4H-SiC slab with SiO<sub>2</sub>-covered polar surfaces, Si atom (bonded to 3 C at 1.90 to 1.91 Å and 1 Si at 2.59 Å; 2.8 Å from the defect's centre; 0.5 Å into the 4H-SiC from the interface at the Si face (0001) of 4H-SiC) at an O vacancy with added 2 H (charge +2; 1.2 Å into the amorphous SiO2 from the interface at the Si face (0001) of 4H-SiC) in a stack / r2SCAN ΔSCF on HSE06 geometries (remark: atoms' shifts narrowly missed their lab check; one small model of the interface; the passivant doesn't stay bonded at the defect; the frozen core made Si's shifts 12% too large in test molecules) / E<sub>B</sub>(Si 2p, with defect) − E<sub>B</sub>(Si 2p, same atom without defect) 0.55 eV
HfO2/SiO2 on Si0.75Ge0.25(001) strained to Si, Si atom (bonded to 3 Si at 2.35 to 2.37 Å and 1 Ge at 2.39 Å; 3.9 Å from the defect's centre; 7.3 Å into the Si0.75Ge0.25 from the Si0.75Ge0.25/SiO2 interface at the channel's upper face) at a Si vacancy (charge 0; spin moment 2 μB; 7.3 Å into the Si0.75Ge0.25 from the Si0.75Ge0.25/SiO2 interface at the channel's upper face) in a stack / HSE06 ΔSCF (remark: atoms' shifts narrowly missed their lab check; one small model of the interface; the alloy is an ordered stand-in; the mean of any spin-split line; the frozen core made Si's shifts 12% too large in test molecules) / Si 2p CLS vs. the mean BE in the defect-free Si<sub>0.75</sub>Ge<sub>0.25</sub> interior -0.11 eV
Pt/a-SiO<sub>2</sub>/Pt junction with (111)-oriented electrodes, Si atom (bonded to 4 O at 1.62 to 1.63 Å; 3.0 Å into the amorphous SiO2 from the electrode's outer plane) in a stack / r2SCAN ΔSCF (remark: atoms' shifts narrowly missed their lab check; one small model of the interface; the stack has a lower, rebuilt form; the shift's zero is unsure by a few tenths of an eV; the frozen core made Si's shifts 12% too large in test molecules) / Si 2p peak shift toward higher binding energy from the average position in a-SiO<sub>2</sub> at 3 to 5.5 Å from the metal surface -0.42 eV
monoclinic HfO2 [P21/c], Si on Hf's site next to Ta on Hf's site, charge +1, atom: Si with 4 O at 1.64 to 1.72 Å, part of the defect / HSE06 ΔSCF on r2SCAN geometries (remark: such values missed their lab check; the frozen core may make Si's shifts 10 to 20% too large) / Si 2p core-level binding energy shift relative to substitutional Si on the Hf site in charge state 0 0.13 eV
SiO<sub>2</sub>-capped Si<sub>0.75</sub>Ge<sub>0.25</sub>(001) pseudomorphically strained to silicon, Si atom (bonded to 3 O at 1.63 to 1.66 Å and 1 Si at 2.56 Å; 1.4 Å from the defect's centre; 3.2 Å into the amorphous SiO2 from the interface) at an O vacancy (charge 0; 2.2 Å into the amorphous SiO2 from the interface) in a stack / r2SCAN ΔSCF on HSE06 geometries (remark: atoms' shifts narrowly missed their lab check; one small model of the interface; the alloy is an ordered stand-in; the frozen core made Si's shifts 12% too large in test molecules) / E<sub>B</sub>(Si 2p, with defect) − E<sub>B</sub>(Si 2p, same atom without defect) -0.82 eV
Si(001) channel with La-doped HfO<sub>2</sub>/SiO<sub>2</sub> as gate dielectric, Si atom (bonded to 1 H at 1.49 Å and 3 O at 1.62 to 1.64 Å; bonded to the added H; 1.5 Å into the amorphous HfO2 from the SiO2/HfO2 interface nearest the channel's upper face) at an O vacancy with added H (charge +1; at the SiO2/HfO2 interface nearest the channel's upper face) in a stack / HSE06 ΔSCF (remark: atoms' shifts narrowly missed their lab check; one small model of the interface; includes a wider rearrangement of the stack; atoms move off their sites; the frozen core made Si's shifts 12% too large in test molecules) / E<sub>B</sub>(Si 2p, with defect) − E<sub>B</sub>(Si 2p, same atom without defect) -0.06 eV
zircon (ZrSiO<sub>4</sub>), phosphorus atom occupying a silicon lattice site, charge -1, atom: Si with 4 O at 1.67 to 1.71 Å and 1 P at 2.32 Å, 2.3 Å from the defect / r2SCAN ΔSCF (remark: such values missed their lab check; the frozen core may make Si's shifts 10 to 20% too large) / Si 2p core-level binding energy shift from the defect-free crystal -0.53 eV / initial-state Si 2p binding-energy shift with respect to the pristine crystal -0.21 eV / final-state contribution to the Si 2p core-level shift relative to the perfect crystal -0.32 eV
germanium-I, silicon substitutional complexed with a silicon substitutional, at the measured lattice, charge 0, atom: Si with 1 Si at 2.37 Å and 3 Ge at 2.41 Å, part of the defect / r2SCAN ΔSCF (remark: such values missed their lab check; one k-point can split like atoms by about 0.3 eV; the frozen core may make Si's shifts 10 to 20% too large) / Si 2p core-level binding energy shift relative to substitutional Si on the Ge site in charge state 0 -0.01 eV / Si 2p BE shift due to initial-state effects, relative to the Si-on-Ge defect at q = 0 -0.04 eV / core-hole screening contribution to the Si 2p binding-energy shift with respect to substitutional Si_Ge with charge 0 0.03 eV
4H-silicon carbide, fluorine atom occupying a carbon lattice site complexed with a silicon-on-carbon antisite, 4H polytype, charge +3, on the C site with 4 Si at 1.89 Å, atom: Si with 4 Si at 2.13 to 2.20 Å, part of the defect / r2SCAN ΔSCF (remark: such values missed their lab check; the frozen core may make Si's shifts 10 to 20% too large) / Si 2p BE shift referenced to the mean over Si sites in the pristine host -1.68 eV / initial-state term of ΔE<sub>B</sub>(Si 2p) (reference: mean over Si sites in the perfect lattice) -1.39 eV / final-state term of the Si 2p CLS (referenced to the mean of all Si sites in the defect-free bulk) -0.29 eV
monoclinic HfO2(001) on amorphous SiO2, Si atom (bonded to 3 O at 1.61 to 1.65 Å and 1 Si at 2.37 Å; 1.4 Å from the defect's centre; 4.2 Å into the amorphous SiO2 from the interface) at an O vacancy (charge 0; 4.6 Å into the amorphous SiO2 from the interface) in a stack / r2SCAN ΔSCF on HSE06 geometries (remark: atoms' shifts narrowly missed their lab check; one small model of the interface; the frozen core made Si's shifts 12% too large in test molecules) / core-level shift (CLS) of Si 2p from its mean binding energy inside the pristine (defect-free) amorphous SiO<sub>2</sub> -0.77 eV
Si<sub>3</sub>N<sub>4</sub> film on the Si(001) substrate, Si atom (bonded to 3 Si at 2.37 to 2.43 Å; 3.6 Å from the defect's centre; 9.3 Å into the Si from the other interface) at a Si vacancy (charge -2; 9.3 Å into the Si from the interface) in a stack / PBEsol ΔSCF on HSE06 geometries (remark: atoms' shifts narrowly missed their lab check; one small model of the interface; the frozen core made Si's shifts 12% too large in test molecules; not converged with the cell's size) / Si 2p XPS chemical shift from the mean binding energy inside the defect-free silicon -0.90 eV / initial-state contribution to the Si 2p core-level shift relative to the mean line position inside the defect-free Si -0.69 eV
SiO<sub>2</sub> film on the Si(001) substrate, Si atom (bonded to 1 O at 1.61 Å, 1 H at 1.70 Å and 2 Si at 2.29 Å; bonded to the added H; 1.0 Å into the Si from the interface) at a regular Si-Si bond with added H (charge +1; 0.1 Å into the Si from the interface) in a stack / HSE06 ΔSCF (remark: atoms' shifts narrowly missed their lab check; one small model of the interface; the passivant doesn't stay bonded at the defect; the named bond stays whole, and another breaks; the frozen core made Si's shifts 12% too large in test molecules) / E<sub>B</sub>(Si 2p, with defect) − E<sub>B</sub>(Si 2p, same atom without defect) 1.11 eV